Simulation summary

PBEsol gives Li4NF in I41/a an electron effective mass of 0.49 m0.
vdW-DF-cx gives a sheet of AlNbN2Br2 in Pm (1 layer) (remark: doubtful) an ionisation energy of 5.60 eV.
PBEsol gives tetragonal ordered Sn0.5Si0.5O2 in I41md, no. 109 a calculated band gap E_g of 2.41 eV.
PBE predicts that a neutral missing Mg atom (V_Mg) (4-fold site) in rhombohedral magnesium gallate in R3m, no. 160 (28-atom cell, from the pure elements) (remark: doubtful: it includes the strain energy of another functional's geometry) has an energy of formation of 8.75 eV.